DFT results

Calculations on a (100) film of YAuCuSi2 (about 10 Å thick, with Cd for the outermost Au) with PBEsol yield a work function Φ of 4.41 eV.